formula & symmetry & method & electrons per atom (filled shells, Al 3p) & band centre from the Fermi level (filled shells, Al 3p) [eV] \\
\hline
La8Zn2Al & C2/m & r²SCAN & 2.1 & -1.30 \\